gas-phase reaction Ru(tmm)(CO)3 → Ru(tmm)(CO)2 + CO, tmm: trimethylenemethane | r2SCAN-D4//PBE0-D3(BJ) (remark: the same calculation in ωB97M-V missed its lab check) | heat of reaction, ΔH, at 298 K: 202.2 kJ/mol
gas-phase reaction SiI3OCH(CH2N(CH3)2)(CH3) → CH3N(CH3)CH2CHCH2 + SiI3OH | r2SCAN+rVV10//PBE0-D3(BJ) (remark: not checked against measurements) | heat of reaction, ΔH, at 298 K: 82.5 kJ/mol